Relaxed structures from a DFT study of HCl adsorbed on bare IrO2(110)

They can include metastable forms and reference structures, such as a clean host or a free molecule. Learned potentials proposed many of the starting structures, and made any amorphous part.

A slab (ClHIr36O72), relaxed in r2SCAN+rVV10 with the first 36 atoms held:
110
Lattice="11.395 0 0 -4.3741 10.5221 0 0 0 26" pbc="T T F"
O 0 0 5
O 8.767 1.754 5
O 6.139 3.507 5
O 3.51 5.261 5
O 0.882 7.015 5
O -1.746 8.768 5
O 2.398 0.747 6.21
Ir 4.383 0.877 6.21
Ir 10.081 0.877 6.21
O 6.369 1.006 6.21
O -0.23 2.501 6.21
Ir 1.755 2.631 6.21
Ir 7.453 2.631 6.21
O 3.741 2.76 6.21
O 8.537 4.255 6.21
Ir -0.873 4.384 6.21
Ir 4.824 4.384 6.21
O 1.113 4.513 6.21
O 5.908 6.008 6.21
Ir 2.196 6.138 6.21
Ir 7.894 6.138 6.21
O -1.516 6.267 6.21
O 3.28 7.762 6.21
Ir -0.432 7.891 6.21
Ir 5.266 7.891 6.21
O 7.251 8.021 6.21
O 0.652 9.516 6.21
Ir -3.06 9.645 6.21
Ir 2.638 9.645 6.21
O 4.623 9.774 6.21
O 0 0 7.419
O 8.767 1.754 7.419
O 6.139 3.507 7.419
O 3.51 5.261 7.419
O 0.882 7.015 7.419
O -1.746 8.768 7.419
O 4.273 0.704 8.128
O 1.614 2.426 8.124
O -1.013 4.174 8.126
O 7.76 5.929 8.124
O 5.148 7.723 8.128
O 2.487 9.419 8.121
O 6.739 1.549 9.279
Ir 3.022 1.686 9.339
O 4.107 3.311 9.278
Ir 0.394 3.439 9.344
O 1.478 5.064 9.283
Ir 9.163 5.191 9.344
O -1.148 6.816 9.283
Ir 6.536 6.945 9.339
O 7.619 8.571 9.278
Ir 3.895 8.705 9.343
O 4.982 10.325 9.279
Ir 1.286 10.446 9.343
O 1.938 0.06 9.439
Ir 8.72 1.684 9.366
O -0.69 1.812 9.444
Ir 6.092 3.435 9.367
O 8.077 3.566 9.444
Ir 3.462 5.191 9.363
O 5.45 5.32 9.438
Ir 0.835 6.944 9.374
O 2.821 7.072 9.43
Ir -1.792 8.697 9.363
O 0.191 8.827 9.431
Ir 6.972 10.451 9.367
O 4.432 0.951 10.554
O 1.805 2.704 10.559
O -0.825 4.457 10.567
O 7.942 6.212 10.559
O 5.316 7.965 10.553
O 2.609 9.603 10.564
O 8.665 1.601 11.316
O 6.043 3.353 11.317
O 3.418 5.098 11.312
O 0.778 6.859 11.343
O -1.861 8.62 11.313
O 6.916 10.374 11.317
O 2.299 0.594 12.516
Ir 4.284 0.716 12.451
Ir 9.973 0.721 12.548
O -0.333 2.348 12.517
Ir 1.651 2.471 12.461
Ir 7.351 2.47 12.549
O 8.435 4.101 12.517
Ir -0.976 4.229 12.473
Ir 4.731 4.22 12.549
O 5.805 5.858 12.516
Ir 2.13 5.958 12.541
Ir 7.787 5.98 12.461
O 3.186 7.593 12.48
Ir 5.156 7.738 12.451
Ir -0.572 7.761 12.542
O 0.533 9.364 12.482
Ir -3.175 9.495 12.549
Ir 2.531 9.484 12.549
O 6.267 0.851 12.57
O 3.643 2.597 12.601
O 1.015 4.354 12.621
O -1.625 6.115 12.621
O 7.139 7.868 12.601
O 4.519 9.62 12.569
O 8.687 1.634 13.708
O 6.057 3.376 13.71
O 3.432 5.111 13.71
O -1.855 8.638 13.71
O 6.932 10.396 13.709
O 0.76 6.83 13.817
H 1.186 7.469 14.423
Cl 2.433 9.333 14.837

A slab (ClHIr36O72), relaxed in RPBE with the first 36 atoms held:
110
Lattice="11.5876 0 0 -4.448 10.6999 0 0 0 26.4394" pbc="T T F"
O 0 0 5.085
O 8.915 1.784 5.085
O 6.243 3.566 5.085
O 3.569 5.35 5.085
O 0.897 7.134 5.085
O -1.776 8.916 5.085
O 2.438 0.76 6.315
Ir 4.457 0.892 6.315
Ir 10.251 0.892 6.315
O 6.477 1.023 6.315
O -0.234 2.543 6.315
Ir 1.785 2.675 6.315
Ir 7.579 2.675 6.315
O 3.804 2.807 6.315
O 8.681 4.327 6.315
Ir -0.888 4.458 6.315
Ir 4.905 4.458 6.315
O 1.132 4.589 6.315
O 6.008 6.109 6.315
Ir 2.233 6.242 6.315
Ir 8.027 6.242 6.315
O -1.542 6.373 6.315
O 3.335 7.893 6.315
Ir -0.439 8.024 6.315
Ir 5.355 8.024 6.315
O 7.373 8.157 6.315
O 0.663 9.677 6.315
Ir -3.112 9.808 6.315
Ir 2.683 9.808 6.315
O 4.701 9.939 6.315
O 0 0 7.544
O 8.915 1.784 7.544
O 6.243 3.566 7.544
O 3.569 5.35 7.544
O 0.897 7.134 7.544
O -1.776 8.916 7.544
O 4.362 0.733 8.284
O 1.664 2.498 8.277
O -1.006 4.28 8.28
O 7.91 6.062 8.277
O 5.245 7.875 8.284
O 2.549 9.608 8.282
O 6.872 1.603 9.47
Ir 3.091 1.74 9.51
Ir 8.887 1.741 9.537
O 4.195 3.393 9.467
Ir 0.419 3.524 9.514
Ir 6.213 3.522 9.537
O 1.52 5.177 9.473
Ir 3.538 5.307 9.533
Ir 9.336 5.306 9.514
O -1.149 6.958 9.473
Ir 0.867 7.088 9.547
Ir 6.663 7.089 9.51
O 7.765 8.743 9.467
Ir -1.803 8.871 9.533
Ir 3.979 8.882 9.521
O 5.085 10.528 9.47
Ir 1.329 10.65 9.521
Ir 7.109 10.655 9.537
O 1.989 0.087 9.592
O -0.683 1.87 9.596
O 8.232 3.654 9.596
O 5.559 5.436 9.592
O 2.885 7.219 9.59
O 0.213 9.001 9.59
O 4.512 0.979 10.747
O 5.414 8.109 10.748
O 1.839 2.755 10.751
O -0.83 4.544 10.759
O 8.081 6.323 10.751
O 2.673 9.794 10.775
O 8.857 1.696 11.53
O 6.188 3.475 11.53
O 3.517 5.246 11.528
O -1.851 8.828 11.528
O 7.076 10.614 11.53
O 0.832 7.035 11.561
Ir 4.398 0.795 12.688
Ir 1.723 2.58 12.701
Ir -0.948 4.367 12.711
Ir 7.963 6.148 12.701
Ir 5.288 7.933 12.688
O 2.385 0.677 12.8
Ir 10.185 0.8 12.79
O 6.409 0.927 12.825
O -0.289 2.462 12.803
Ir 7.52 2.579 12.79
O 8.627 4.245 12.803
Ir 4.856 4.357 12.792
O 5.952 6.029 12.8
Ir 2.212 6.121 12.784
O 3.291 7.786 12.76
Ir -0.542 7.959 12.784
O 0.581 9.594 12.76
Ir -3.186 9.723 12.792
Ir 2.615 9.708 12.809
O 4.638 9.84 12.825
O 3.743 2.7 12.861
O 1.073 4.487 12.877
O -1.614 6.28 12.877
O 7.299 8.059 12.861
O 8.875 1.724 13.961
O 6.2 3.494 13.963
O 3.531 5.253 13.964
O -1.851 8.843 13.964
O 7.089 10.632 13.963
O 0.814 7.009 14.085
H 1.251 7.664 14.675
Cl 2.529 9.578 15.13
